{"compound": "gas-phase ligand exchange BCl3 + Al(N(CH3)2)3 → BCl2N(CH3)2 + Al(N(CH3)2)2Cl", "method": "r²SCAN-D4//ωB97X-D3(BJ)", "remark": "not checked against measurements", "ΔrH(298 K) [kJ mol⁻¹]": -146.1}
{"compound": "gas-phase reaction CH3N(CH3)CH2CH2NCH2 → CH3N(CH3)CHCH2 + CH2NH", "method": "ωB97M(2)//PBE0-D3(BJ)", "remark": "not checked against measurements", "ΔrH(298 K) [kJ mol⁻¹]": 57.9}
{"compound": "gas-phase reaction Zn(N(CH3)2)(C2H5) → Zn(C2H5) + N(CH3)2", "method": "ωB97M(2)//PBE0-D3(BJ)", "remark": "not checked against measurements", "ΔrH(298 K) [kJ mol⁻¹]": 295.6}
{"compound": "the gas-phase abstraction Rh(Me-amd)(CO)2 + H → Rh(CH3NC(CH3)NCH2)(CO)2 + H2", "system": "Me-amd: N,N'-dimethylacetamidinate", "method": "ωB97M-V//ωB97X-D3(BJ)", "remark": "this method missed its lab check on transition metals' reaction enthalpies", "ΔrH(298 K) [kJ mol⁻¹]": -74.2, "reaction free energy ΔG at 100 °C and 1 bar [kJ mol⁻¹]": -76.0, "reaction free energy ΔG at 200 °C and 1 bar [kJ mol⁻¹]": -77.0, "reaction free energy ΔG at 300 °C and 1 bar [kJ mol⁻¹]": -78.1, "reaction free energy ΔG at 400 °C and 1 bar [kJ mol⁻¹]": -79.4}
{"compound": "the gas-phase reaction RhCp(chd) + NH3 → Rh(NH2)(chd) + CpH", "system": "chd: 1,3-cyclohexadiene", "method": "PBE0-D3(BJ)", "remark": "not checked against measurements", "ΔH_rxn at 298 K [kJ mol⁻¹]": 198.4, "ΔS_rxn at 298 K and 1 bar [J/(mol K)]": 37}
{"compound": "gas-phase reaction Ir(hfac)(CO)2 → Ir(CO)2 + hfac", "system": "hfac: hexafluoroacetylacetonate", "method": "RPBE//PBE0-D3(BJ)", "remark": "not checked against measurements; spin-orbit coupling is treated only roughly", "ΔrH(298 K) [kJ mol⁻¹]": 393.2}
{"compound": "gas-phase reaction Ru(allyl)2(CO)2 + H2 → Ru(allyl)H(CO)2 + propene", "method": "r²SCAN-D4//PBE0-D3(BJ)", "remark": "not checked against measurements", "ΔH_rxn at 298 K [kJ mol⁻¹]": 27.8}
{"compound": "the gas-phase oxidative addition Ru(dmbd)(CO)2 + HCl → RuH(dmbd)Cl(CO)2", "system": "dmbd: 2,3-dimethylbutadiene", "method": "r²SCAN-D4//ωB97X-D3(BJ)", "remark": "the same calculation in ωB97M-V missed its lab check on transition metals' reaction enthalpies; a species has a lower, rearranged form; the path may end in a higher isomer of the product", "ΔrH(298 K) [kJ mol⁻¹]": -102.3}
{"compound": "gas-phase reaction SiH3OCH3 → SiH2OCH3 + H", "method": "r²SCAN+rVV10//PBE0-D3(BJ)", "remark": "not checked against measurements", "ΔrH(298 K) [kJ mol⁻¹]": 367.0}
{"compound": "gas-phase reaction BHCl2 → BHCl + Cl", "method": "RPBE//PBE0-D3(BJ)", "remark": "not checked against measurements", "ΔrH(298 K) [kJ mol⁻¹]": 480.6}
{"compound": "gas-phase reaction Ta(NtBu)(NEt2)3 + HF → Ta(NtBu)F(NEt2)2 + HNEt2", "method": "ωB97M-V//PBE0-D3(BJ)", "remark": "not checked against measurements", "ΔH_rxn at 298 K [kJ mol⁻¹]": -93.0, "G(products) − G(reactants) at 298 K and 1 bar [kJ mol⁻¹]": -109, "G(products) − G(reactants) at 500 K and 1 bar [kJ mol⁻¹]": -121, "G(products) − G(reactants) at 700 K and 1 bar [kJ mol⁻¹]": -133}
{"compound": "the gas-phase reaction Ni(Me-amd)2 → NiH(Me-amd) + CH3NC(CH3)NCH2", "system": "Me-amd: N,N'-dimethylacetamidinate", "method": "ωB97M-V//PBE0-D3(BJ)", "remark": "not checked against measurements; unsure, as CCSD(T) disagrees; a ground state's spin is unsure", "ΔrH(298 K) [kJ mol⁻¹]": 261.7}
{"compound": "the gas-phase abstraction TaCl5 + SiH3 → TaCl4 + SiH3Cl", "method": "PW6B95-D3(BJ)//ωB97X-D3(BJ)", "remark": "the same calculation in ωB97M-V missed its lab check on transition metals' reaction enthalpies; strong spin-orbit coupling is left out", "ΔrH(298 K) [kJ mol⁻¹]": -100.5}
{"compound": "gas-phase reaction AlH2(dmap) → AlH(dmap) + H", "system": "dmap: 1-dimethylamino-2-propoxide", "method": "PBE0-D3(BJ)", "remark": "not checked against measurements", "ΔrH(298 K) [kJ mol⁻¹]": 350.5, "ΔS_rxn (298 K, 1 bar) [J/(mol K)]": 117}
{"compound": "gas-phase reaction Nb(OMe)5 + NH3 → Nb(NH2)(OMe)4 + MeOH", "method": "PBE0-D3(BJ)", "remark": "not checked against measurements", "ΔH_rxn at 298 K [kJ mol⁻¹]": 44.8, "ΔS_rxn at 298 K and 1 bar [J/(mol K)]": 14}
{"compound": "the gas-phase ligand exchange SiH2I2 + Al(CH3)3 → SiH2ICH3 + Al(CH3)2I", "method": "ωB97M-V//ωB97X-D3(BJ)", "remark": "not checked against measurements", "ΔrH(298 K) [kJ mol⁻¹]": -90.8, "reaction free energy ΔG at 100 °C and 1 bar [kJ mol⁻¹]": -93.8, "reaction free energy ΔG at 200 °C and 1 bar [kJ mol⁻¹]": -95.0, "reaction free energy ΔG at 300 °C and 1 bar [kJ mol⁻¹]": -96.2, "reaction free energy ΔG at 400 °C and 1 bar [kJ mol⁻¹]": -97.5}
{"compound": "the gas-phase reaction Hf(OMe)3(OEt) → Hf(OH)(OMe)3 + C2H4", "method": "CCSD(T)//PBE0-D3(BJ)", "remark": "not checked against measurements", "ΔH_rxn at 298 K [kJ mol⁻¹]": 58.4}
{"compound": "bimolecular oxidative-addition reaction between CuCl(g) and CH3OH(g) producing CuH(CH3O)Cl(g)", "method": "PBE0-D3(BJ)//ωB97X-D3(BJ)", "remark": "the same calculation in ωB97M-V missed its lab check on transition metals' reaction enthalpies; a species has a lower, rearranged form; a species is a high-lying triplet, not what would really form", "ΔrH(298 K) [kJ mol⁻¹]": 191.3}
{"compound": "the gas-phase reaction SnH3(hmds) → SnH2 + SiMe3(NHSiMe3)", "system": "hmds: bis(trimethylsilyl)amido", "method": "ωB97M-V//PBE0-D3(BJ)", "remark": "not checked against measurements", "ΔH_rxn at 298 K [kJ mol⁻¹]": 82.0, "G(products) − G(reactants) at 298 K and 1 bar [kJ mol⁻¹]": 31, "G(products) − G(reactants) at 500 K and 1 bar [kJ mol⁻¹]": -3, "G(products) − G(reactants) at 700 K and 1 bar [kJ mol⁻¹]": -37}
{"compound": "gas-phase reaction ZnMe(NEtMe) → ZnMe(NHMe) + C2H4", "method": "CCSD(T)//PBE0-D3(BJ)", "remark": "not checked against measurements", "ΔH_rxn at 298 K [kJ mol⁻¹]": 82.2}
{"compound": "gas-phase oxidative addition Rh(Me-amd)(CO)2 + H2 → RhH2(Me-amd)(CO)2", "system": "Me-amd: N,N'-dimethylacetamidinate", "method": "PBE0-D3(BJ)//ωB97X-D3(BJ)", "remark": "the same calculation in ωB97M-V missed its lab check on transition metals' reaction enthalpies", "ΔrH(298 K) [kJ mol⁻¹]": 35.1}
{"compound": "gas-phase reaction Sc(Me-amd)3 → Sc(Me-amd)2(CH3) + CH3NCNCH3", "system": "Me-amd: N,N'-dimethylacetamidinate", "method": "RPBE//PBE0-D3(BJ)", "remark": "not checked against measurements", "ΔrH(298 K) [kJ mol⁻¹]": 187.9}
{"compound": "the gas-phase abstraction Pt(CH3)2(cod) + Cl → Pt(CH2)(CH3)(cod) + HCl", "system": "cod: 1,5-cyclooctadiene", "method": "PW6B95-D3(BJ)//ωB97X-D3(BJ)", "remark": "the same calculation in ωB97M-V missed its lab check on transition metals' reaction enthalpies", "ΔrH(298 K) [kJ mol⁻¹]": -28.0}
{"compound": "gas-phase reaction SiMeCl3 + NH3 → SiCl3(NH2) + CH4", "method": "CCSD(T)//PBE0-D3(BJ)", "ΔH_rxn at 298 K [kJ mol⁻¹]": -55.3}
{"compound": "the gas-phase reaction Hf(CH3O)3Cp + cyclo[OSiH2OSiH2OSiH2] → Hf(OSiH2OSiH2OSiH2OCH3)(CH3O)2Cp", "system": "second reactant: a molecular model of a siloxane ring of three Si; surface modeled: silica", "method": "PW6B95-D3(BJ)//ωB97X-D3(BJ)", "remark": "not checked against measurements; the new group bends back onto the metal, which a surface may not allow; a species has a lower, rearranged form; the bond is only partly broken in the product", "ΔrH(298 K) [kJ mol⁻¹]": -56.8}
{"compound": "gas-phase reaction AlCpI2 → AlCp + I2", "method": "PBE0-D3(BJ)", "remark": "not checked against measurements", "ΔrH(298 K) [kJ mol⁻¹]": 308.4, "ΔS_rxn (298 K, 1 bar) [J/(mol K)]": 127}
{"compound": "gas-phase reaction Ge(tBu)4 → GeH(tBu)3 + Me2C=CH2", "method": "ωB97M-V//PBE0-D3(BJ)", "remark": "not checked against measurements", "ΔH_rxn at 298 K [kJ mol⁻¹]": 59.2, "G(products) − G(reactants) at 298 K and 1 bar [kJ mol⁻¹]": -7, "G(products) − G(reactants) at 500 K and 1 bar [kJ mol⁻¹]": -50, "G(products) − G(reactants) at 700 K and 1 bar [kJ mol⁻¹]": -91}
{"compound": "gas-phase reaction Al(CH3CH(CH2)CH3)2(MeCp) → Al(CH3CH(CH2)CH3)(MeCp) + CH3CH(CH2)CH3", "method": "PBE0-D3(BJ)", "remark": "not checked against measurements", "ΔrH(298 K) [kJ mol⁻¹]": 293.4, "ΔS_rxn (298 K, 1 bar) [J/(mol K)]": 206}
{"compound": "the gas-phase reaction SiH3OH → SiH2OH + H", "method": "r²SCAN+rVV10//PBE0-D3(BJ)", "remark": "not checked against measurements", "ΔrH(298 K) [kJ mol⁻¹]": 367.5}
{"compound": "gas-phase abstraction MoH2Cp2 + O → MoHCp2 + OH", "method": "ωB97M-V//ωB97X-D3(BJ)", "remark": "this method missed its lab check on transition metals' reaction enthalpies", "ΔrH(298 K) [kJ mol⁻¹]": -153.1, "reaction free energy ΔG at 100 °C and 1 bar [kJ mol⁻¹]": -165.2, "reaction free energy ΔG at 200 °C and 1 bar [kJ mol⁻¹]": -168.3, "reaction free energy ΔG at 300 °C and 1 bar [kJ mol⁻¹]": -171.2, "reaction free energy ΔG at 400 °C and 1 bar [kJ mol⁻¹]": -174.1}
{"compound": "the gas-phase reaction Co(iPr-dad)2 → Co(CH3CH(CH3)NCHCHNH)(iPr-dad) + CH3CHCH2", "system": "iPr-dad: 1,4-diisopropyl-1,4-diazabutadiene", "method": "RPBE//PBE0-D3(BJ)", "remark": "not checked against measurements", "ΔrH(298 K) [kJ mol⁻¹]": 28.5}
{"compound": "the gas-phase protolysis Ti(N(CH3)2)4 + HCOOH → Ti(N(CH3)2)3(HCOO) + HN(CH3)2", "method": "r²SCAN-D4//ωB97X-D3(BJ)", "remark": "the same calculation in ωB97M-V missed its lab check on transition metals' reaction enthalpies", "ΔrH(298 K) [kJ mol⁻¹]": -85.9}